Calculations on (2H)_O in low-density a-InGaZnO₄ (density 4.75 g/cm³) (8 sampled sites that can trap electrons, Fermi level at the conduction band minimum) with HSE (remark: a learned potential made the glass; not checked against measurements) yield a proportion of sites with equilibrium charge state +2 of 62 % and a proportion of sites with equilibrium charge state 0 of 38 %.